According to HSE06 with independent particles, MgZn2Se3 in Cc has an electronic permittivity by independent particles on HSE06's bands of 5.21 and an absorption coefficient at 248 nm on HSE06's bands of 44.20 per μm. According to r2SCAN meta-GGA, interstitial O in Ca4Au in C2/m has a binding energy of one added O atom of 5.84 eV, a volume that one added O atom takes up of -7.2 Å³ and a change of the cell's net moment with one O atom added of 0.00 μB. At the Boltzmann equation in r²SCAN+U level, PrCrTeO6 in P-31c (remark: without scattering by spins) shows a ratio of the best direction's lattice thermal conductivity to the worst's at 300 K by the Boltzmann equation in r2SCAN+U of 1.22, a lattice thermal conductivity in its worst direction at 300 K by the Boltzmann equation in r2SCAN+U of 6.71 W/(m K) and a mean lattice thermal conductivity in r2SCAN+U at 300 K of 7.71 W/(m K). At the r²SCAN+rVV10 level, monoclinic SrCa5O6 in C2/m shows a density of 3.74 g/cm³, an energy above competing phases of 19 meV/atom and a cohesive energy of 5.73 eV/atom. At the r2SCAN meta-GGA level, tetragonal ScNi4As2 in P4_2/mnm shows a volume of 13.1 Å³/atom. According to r2SCAN meta-GGA, Ca2VN3 in C2/c has a lattice thermal conductivity along a at 300 K by the Boltzmann equation in r2SCAN of 3.49 W/(m K), a lattice thermal conductivity along b at 300 K by the Boltzmann equation in r2SCAN of 3.24 W/(m K), a lattice thermal conductivity along c at 300 K by the Boltzmann equation in r2SCAN of 3.29 W/(m K), a free path beyond which half of the heat is carried at 300 K by the Boltzmann equation in r2SCAN of 13.7 nm, a mean lattice thermal conductivity with one isotope of each element at 300 K by the Boltzmann equation in r2SCAN of 3.35 W/(m K) and a share of the heat-carrying phonons' scattering that is by four-phonon collisions at 300 K by the Boltzmann equation in r2SCAN of 7.9 %. According to r2SCAN meta-GGA, Mg2Si2As3P in C2 has an electron-phonon coupling λ with 0.1 electrons per atom in r2SCAN of 1.12, a logarithmic mean energy of the phonons that couple with 0.1 electrons per atom in r2SCAN of 12.6 meV, a superconducting temperature by anisotropic theory with 0.1 electrons per atom in r2SCAN of 12.2 K and a superconducting temperature with 0.1 electrons per atom in r2SCAN of 12.0 K. At the r2SCAN meta-GGA level, orthorhombic LiMgAlMo3O12 in Pna2_1 (temperature: 300) shows a share of the heat-carrying phonons' scattering that is by four-phonon collisions at 300 K by the Boltzmann equation in r2SCAN of 36.3 % and a free path beyond which half of the heat is carried at 300 K by the Boltzmann equation in r2SCAN of 8.4 nm. At the r2SCAN meta-GGA level, Y2In2S in R-3m shows a bulk modulus of 59 GPa. At the r2SCAN meta-GGA level, Heusler Fe2TiSn(110) surface in Fm-3m shows a surface energy of 1.62 J/m2. According to Boltzmann equation in PET-OMat, on a structure that the potential relaxed and DFT didn't, orthorhombic NaGd2Se3 in Immm (temperature: 300) (remark: without scattering by electrons or spins; metallic, and in good metals electrons carry most of the heat; the lattice part leaves out scattering by electrons, so may be too high) has a lattice thermal conductivity along b at 300 K by the Boltzmann equation in a learned potential of 8.07 W/(m K) and a lattice thermal conductivity along c at 300 K by the Boltzmann equation in a learned potential of 4.47 W/(m K). At the r2SCAN meta-GGA level, orthorhombic TiSnO4 in Cmmm shows a volume of 11.3 Å³/atom. According to r2SCAN meta-GGA, orthorhombic Ga3BO6 in Pnma (temperature: 300) has a lattice thermal conductivity along c at 300 K by the Boltzmann equation in r2SCAN of 6.10 W/(m K). According to rev-vdW-DF2, BiSe2 in C2/m has a net magnetic moment of 0.00 μB/atom. According to Boltzmann equation in r²SCAN, with Ge's mass set to 118.7, Ca3Ge2O7 in Cmc21 (temperature: 300, grain: 20, mass of: Ge, mass: 118.7) has a share of the lattice thermal conductivity that is tunnelling between modes at 300 K by the Boltzmann equation in r2SCAN, with one element's mass changed of 17.51 %, a share of the heat-carrying phonons' scattering that is by four-phonon collisions at 300 K by the Boltzmann equation in r2SCAN, with one element's mass changed of 6.8 %, a free path beyond which half of the heat is carried at 300 K by the Boltzmann equation in r2SCAN, with one element's mass changed of 36.2 nm, a lattice thermal conductivity along a at 300 K by the Boltzmann equation in r2SCAN, with one element's mass changed of 4.35 W/(m K), a lattice thermal conductivity along b at 300 K by the Boltzmann equation in r2SCAN, with one element's mass changed of 5.05 W/(m K) and a lattice thermal conductivity along c at 300 K by the Boltzmann equation in r2SCAN, with one element's mass changed of 5.34 W/(m K). According to TASK, MgZrN2 in I41/amd has a calculated band gap of 1.41 eV.